Simulation summary

compound & space group & system & method & remark & result \\
\hline
rhombohedral ordered InAs$_{0.8}$Sb$_{0.2}$ & R3m, No. 160 & -0.75% [11-20] uniaxial strain & r2SCAN & - & lowest optical phonon at the zone centre (negative if imaginary) 28.45 cm⁻¹ \\
hexagonal Ba$_{2}$AgCuP$_{2}$ & P-6m2, No. 187 & - & PET-OMat-S (machine-learned potential) & - & volume 25.3 Å³ per atom \\
tetragonal Cs$_{4}$OCl$_{2}$ & I4/mmm, No. 139 & - & PBEsol & doubtful & hole mass (harmonic mean over directions) 0.906 m_e \\
AuYF₆ & R3̄, #148 & - & rev-vdW-DF2+U+SOC & - & density of states within about 0.2 eV of the Fermi level 0.955 states/eV per atom \\
double perovskite LiLa$_{2}$TaO$_{6}$ & - & - & MACE-MPA-0 (machine-learned potential) & - & energy of formation -3.30 eV per atom \\
tetragonal CdSe & P4$_{2}$/mnm, No. 136 & under +3.6% shear between [110] and [001] & PBEsol & - & energy relative to the unstrained cell 1.345 meV/atom; shear stress 0.405 GPa \\
tetragonal MnRe$_{3}$Ga$_{4}$Si$_{4}$ & I4mm, No. 107 & -1.5% [110] uniaxial strain & r2SCAN & doubtful: the gap is so narrow that the bands may be crossed or inverted & computed band gap 0.09 eV \\
TiWSi2 & Pmn21 & - & PBEsol & doubtful: the average over energy may be far from the value at the Fermi level itself, and can even change the other way & density of states within about 0.2 eV of the Fermi level 0.486 states/eV per atom \\
FrTl2NbS4 & I-42m & +1.6% uniaxial strain along [110] & r2SCAN+D3(BJ)-ATM & - & computed smallest direct gap 2.810 eV \\
Cs3RbSb2F10 & Amm2 & - & r2SCAN & - & density 4.607 g/cm³; mean distance to the nearest neighbour 2.285 Å; lattice constant a 7.033 Å; lattice constant b 6.590 Å; lattice constant c 14.28 Å; mean distance from Rb to its 5 nearest neighbours 2.844 Å \\
tetragonal ScZnGa$_{5}$ & P4/mmm, No. 123 & lattice fixed to that of YZnGa$_{5}$ & WC & - & density of states within about 0.2 eV of the Fermi level 0.357 states/eV per atom \\
trigonal RbLiGeF$_{6}$ & P312, No. 149 & under +2.4% shear between [0001] and [1-100] & PBEsol & without LO-TO splitting & top optical phonon 585 cm⁻¹ \\